Calculated properties

r²SCAN+rVV10 gives GaS on BiTeBr a binding energy of 10.8 meV/Å², a spacing of 3.45 Å and an interface dipole of -0.0202 eV.

r²SCAN+rVV10 with HSE06 band edges gives cubic Au(100) on top of orthorhombic PbZrO<sub>3</sub>(001) (remark: this method failed a lab check: a barrier's change between two metals on one substrate) an electron barrier of 1.53 eV and a hole barrier of 2.00 eV.

r²SCAN+rVV10 gives Ti4Ga2N (P4/mmm) (partner: MgO(001)) a work of adhesion to MgO(001) by r2SCAN+rVV10 of 2.41 J/m² and a wetting ratio with MgO(001) by r2SCAN+rVV10 of 0.51.

r²SCAN+rVV10 predicts that monolayer WSSe (Se side down) on IrO2(110) has a unrelaxed work of separation of 0.627 J/m², a spacing of 2.17 Å, a work function of the contact of 6.06 eV and a change of vacuum level on adding the sheet of -0.191 eV.

r²SCAN+rVV10 predicts that cubic CuI(110) on monoclinic ScTaO<sub>4</sub>(110) has a work of separation of 0.327 J/m², a shortest distance across of 1.95 Å and an interface dipole of 0.459 eV.

PBEsol predicts that SrCo<sub>2</sub>O<sub>4</sub> (Pnma, orthorhombic) has an energy of formation of -1.59 eV per atom.

r2SCAN predicts that B2 YRh (Pm-3m, cubic) has a shear modulus of 35 GPa and a Young's modulus of 96 GPa.

r2SCAN predicts that Ti2WCo (P4/mmm) has an energy of formation of -0.15 eV per atom.

r²SCAN+rVV10 gives cubic CaF<sub>2</sub>(110) on tetragonal AlGaAs<sub>2</sub>(100) [zincblende (110)] a work of separation of 1.21 J/m², a shortest distance across of 1.81 Å and an interface dipole of -2.59 eV.

r²SCAN+rVV10 with HSE06 band edges predicts that cubic TaC(100) on top of rhombohedral CaCN<sub>2</sub>(01-12) (remark: this method failed a lab check: a barrier's change between two metals on one substrate) has an electron barrier of 2.21 eV and a hole barrier of 2.65 eV.

r2SCAN gives V2MnFe (Fm-3m) an energy of formation of -0.15 eV per atom.

HSE06 + spin-orbit coupling predicts that the In<sub>x</sub>Ga<sub>1−x</sub>As (x = 0.25)/In<sub>x</sub>Al<sub>1−x</sub>P (x = 0.3125) interface on a (001) In<sub>0.25</sub>Ga<sub>0.75</sub>As substrate has an electron barrier from the first layer into the second of 0.333 eV, a hole barrier from the first layer into the second of 0.663 eV, a theoretical first layer's gap of 0.883 eV and a theoretical second layer's gap of 1.88 eV.

r²SCAN+rVV10 gives Sc<sub>4</sub>Bi<sub>3</sub>Te (Cmmm, orthorhombic) a bulk modulus of 67 GPa.

r²SCAN+rVV10 with HSE06 band edges predicts that Pnma YScO3(001) on Pm-3m Ca3PN(110) has a valence offset (film less substrate) of -3.91 eV and a conduction offset (film less substrate) of 0.773 eV.

r²SCAN+rVV10 with HSE06 band edges gives P-6m2 WN(10-12) on Fd-3m Ge(100) (remark: this method failed a lab check: a barrier's change between two metals on one substrate) an electron barrier of 0.511 eV and a hole barrier of 0.160 eV.

r²SCAN+rVV10 with HSE06 band edges predicts that monolayer MoSe2 on TaSe2 (remark: this method failed a lab check: a barrier's change between two contacts, against spectra) has an electron barrier of 1.59 eV and a hole barrier of 0.219 eV.

r²SCAN+rVV10 predicts that cubic LaBi(100) on cubic MgO(100) (remark: this method failed a lab check: work of separation) has a work of separation of 0.465 J/m².

r²SCAN+rVV10 with HSE06 band edges predicts that a film of trigonal MgBr<sub>2</sub>(0001) on hexagonal MoS<sub>2</sub>(0001) has a valence offset (film less substrate) of -2.10 eV and a conduction offset (film less substrate) of 1.91 eV.

HSE06 + spin-orbit coupling predicts that GaP0.3125Sb0.6875/In0.125Al0.875As0.0625P0.9375 on In0.082Ga0.918As(110) has an electron barrier from the first layer into the second of -0.0551 eV, a hole barrier from the first layer into the second of 1.56 eV, a theoretical first layer's gap of 0.518 eV and a theoretical second layer's gap of 2.03 eV.

r²SCAN+rVV10 gives hexagonal WN(0001) on rhombohedral Al<sub>2</sub>O<sub>3</sub>(0001) (remark: this method failed a lab check: work of separation) a work of separation of 2.27 J/m².

r²SCAN+rVV10 predicts that hexagonal Ti<sub>2</sub>AlC(0001) on tetragonal CuBSe<sub>2</sub>(101) has a shortest distance across of 2.48 Å and an interface dipole of 0.658 eV.

r²SCAN+rVV10 predicts that hexagonal VB<sub>2</sub>(10-11) on hexagonal AlTi<sub>4</sub>N<sub>3</sub>(0001) has a work of separation of 4.85 J/m², a shortest distance across of 2.14 Å and a contact potential of -0.156 eV.

r2SCAN gives CoN (F-43m) a net moment of 0.00 μB per atom.

r²SCAN+rVV10 predicts that cubic Li(110) on cubic LaMg<sub>3</sub>(110) has a work of separation of 1.28 J/m², a shortest distance across of 2.88 Å and a contact potential of -0.373 eV.